With PBE, we obtain for Zn6Zr2La (space group P6/mmm) a mean atomic volume of 19.4 Å3/atom.

With GW (G0W0 from r2SCAN), we obtain for LuHfNbO6 (space group P312) a theoretical energy gap of 5.50 eV.